Calculated properties

HSE06 hybrid DFT gives CdCl6CsLa [P312, #149] a computed minimum direct band gap of 5.560 eV.